Computed values

Si(100)-2×1:Cl, with a single Cl on every dimer atom, reaction B2H6 → B2H5* + H* (opening one of the surface's Si-Si bonds), 1.18 nm² supercell | optB88-vdW//r²SCAN+rVV10 (remark: r2SCAN+rVV10 missed its lab check on barriers) | ETS − EIS, with the adsorbed state as initial state (IS): 2.59 eV | ΔE‡ relative to the separated reactants: 2.34 eV